When the third transition state in the aqueous cleavage of the Al-O bond of Al(OH)2(H2O)-OSi(OH)3 (a cluster model of a silicate of Al) by HF with H3O⁺ (3 further explicit waters, etchant at 1 mol/L, its parts already together, a path on which the metal first binds the new group; at this point: Al-O breaks) is calculated with ωB97M-V/SMD//B3LYP-D4, the Wiberg bond order between the central Al and the leaving O is 0.15.